Sc2N (space group R-3m), (0001) surface
functional: r2SCAN meta-GGA
surface formation energy: 1.48 J m⁻²

YSb3Te6 (space group P21/m)
functional: r2SCAN+rVV10
magnetization M: 0.00 μB/atom